First-principles data

W4ZnGeC2 (space group P-6m2)
functional: DFT-PBEsol
density of states within about 0.2 eV of the Fermi level: 0.442 states/eV per atom
shear modulus (Hill average): 109.2 GPa
Young's modulus (Hill average): 283.7 GPa
elastic constant C11: 362.5 GPa
elastic constant C12: 130.9 GPa
elastic constant C13: 198.9 GPa

TiZn2Si (space group P4/mmm), ε_biax = +1% in the (001) plane
functional: DFT (LDA)
density of states within about 0.2 eV of the Fermi level: 0.287 states/eV per atom
mean Fermi velocity: 6.432 10⁵ m/s
energy relative to the unstrained cell: 2.429 meV/atom
mean in-plane stress, positive in tension: 2.833 GPa

ZrV2O4 (space group Imma)
functional: DFT-r2SCAN
volume: 10.5 Å³ per atom

Mg2SnSiAs4 (space group I-4)
functional: BEEF-vdW
mean electron effective mass: 0.09 electron masses